DFT results

formula  symmetry  theory  remark  energy of mixing ΔE_mix (reference states: ScInAl2O6 and ScInGa2O6, both in space group R3) [meV/atom]
ScInAlGaO6  R3, #146  revTPSS  doubtful: it includes the strain energy of another functional's geometry  2.311